With BLYP, we obtain for monoclinic intermetallic ZnInAl3 (space group Cm) a near-Fermi-level density of states (DOS, window half-width ≈ 0.4 eV) of 0.390 states/eV per atom.
Calculations on trigonal Pb2CdS2Se (space group P3m1) with PET-MAD-S 1.6 (machine-learned potential) yield a Hill-averaged shear modulus G_H of 22.15 GPa, an E_VRH of 59.14 GPa, an elastic stiffness constant C11 of 84.20 GPa, an elastic stiffness constant C12 of 47.80 GPa, an elastic stiffness constant C13 of 46.91 GPa and an elastic stiffness constant C33 of 86.86 GPa.
With GGA-PBEsol, we obtain for monoclinic intermetallic Ta4NiIr7 (space group C2/m) (-1% (001) biaxial strain) a volume per atom of 15 Å^3/atom.
With GGA-PBEsol, we obtain for monoclinic intermetallic La2Co2RhNi (space group C2/m) an enthalpy of mixing ΔH_mix from the R-3m end members La2Rh3Ni and La2Co3Ni of 0.190 meV/atom, a Poisson's ratio ν_H in the Hill approximation of 0.383, a longitudinal wave speed c_L in a polycrystal of 4.148 km s⁻¹, a v_t (polycrystal) of 1.803 km s⁻¹ and a Debye temperature from elastic constants of 239.9 K.
With PET-OMat-S+D3(BJ) (machine-learned potential), we obtain for H2ScBr5 (space group P1) a volume per atom of 25 Å^3/atom.
With GGA-PBEsol, we obtain for half-Heusler ScPtSb a formation energy of -1.2 eV per atom.
Calculations on monoclinic Sc4Se3STe2 (space group C2) (+2% (010) biaxial strain) with GGA-PBEsol yield a total energy per atom referenced to zero strain of 7.557 meV/atom and an avg. in-plane stress (+ = tension) of 2.314 GPa.
Calculations on orthorhombic Cd3ZnTe4 (cadmium zinc telluride) (space group Pmm2) with r2SCAN+rVV10 yield a hole eff. mass (directional harmonic avg.) of 0.224 m₀.